| crystal | symmetry | case | method | remark | E − E(Immm ordering) [meV/atom] |
|---|---|---|---|---|---|
| Ge3SiO8 | Pmmm | - | rigid-ion Morse (force field) | - | 1.026 |
| Hf3SiO8 | Cmmm | Pmmn atomic arrangement | DFT (PBEsol) | - | -3.846 |
| Sc2GaN3 | C2/c | - | DFT-LDA | doubtful: it includes the strain energy of another functional's geometry | 3.521 |
| Ti2VCN2 | C2 | Imm2 atomic arrangement | PET-MAD-S 1.6 (machine-learned potential) | - | -5.721 |
| SnGeSi2O8 | Pmmm | - | hybrid DFT (HSE06) | doubtful: it includes the strain energy of another functional's geometry | 16.57 |
| Sn3GeO8 | Pmm2 | - | WC | doubtful: it includes the strain energy of another functional's geometry | 7.353 |
| Li2PdO2 | C2 | - | DFT (PBE) | - | 95.45 |
| Sn3SiO8 | Pmmm | Pmmm ordering, 0% unlike pairs | DFT (PBE) | - | 59.07 |
| SnHf2SiO8 | Imm2 | - | SevenNet-l3i5 (machine-learned potential) | - | 26.61 |
| Pb3SeTe2 | C2/m | C2/m atomic arrangement | MACE-MPA-0 (machine-learned potential) | - | -3.306 |
| Hf3TiO8 | Pmm2 | - | DFT (PBE) | doubtful: it includes the strain energy of another functional's geometry | 3.790 |
| ZrTa2C3 | C2/m | - | DFT (PBEsol) | doubtful: it includes the strain energy of another functional's geometry | -9.171 |
| Cd2HgF6 | C2/c | - | DFT (PBE) | doubtful: it includes the strain energy of another functional's geometry | -0.082 |
| Hf2TiN3 | C2/m | C2/m atomic arrangement | DFT (r2SCAN) | doubtful: it includes the strain energy of another functional's geometry | 3.091 |
| GeSi3O8 | Pmm2 | - | PBE0 | doubtful: it includes the strain energy of another functional's geometry | 3.294 |
| Sc2AlN3 | C2/m | - | DFT (PBEsol) | doubtful: it includes the strain energy of another functional's geometry | -8.888 |
| Bi2TaSbO8 | Cmmm | - | DFT (PBEsol) | doubtful: it includes the strain energy of another functional's geometry | 0.511 |
| Sn3S2Se | C2/c | - | SevenNet-0 (machine-learned potential) | - | -3.788 |
| Co2NiSi6 | C2/m | C2/m atomic arrangement | DFT (PBE) | doubtful: it includes the strain energy of another functional's geometry | 1.048 |
| YSc2N3 | C2/m | - | PBE+rVV10L | doubtful: it includes the strain energy of another functional's geometry | -5.007 |
| Ta2VC3 | C2/m | C2/m order | DFT-LDA | doubtful: it includes the strain energy of another functional's geometry | -3.090 |
| TiV3O8 | Pmmm | - | PW91 | doubtful: it includes the strain energy of another functional's geometry | 2.458 |